Q: What does RPBE ΔSCF on r2SCAN+rVV10 geometries give for a surface Mo atom (bonded to 10 Mo, and to 2 N of the adsorbate; level with the adsorbate-free surface's top heavy atom; one of 2 alike) beside reacted N2O (split into N2 (on Mo) and O (on Mo)) on clean Mo(110) (adsorbate coverage of 0.89 per nm²) (remark: other products may be lower)?
A: The Mo 3d5/2 binding energy (referenced to the Fermi level, calibrated to one measured line) is 227.84 eV and the Mo 3d5/2 CLS relative to the substrate component is -0.06 eV.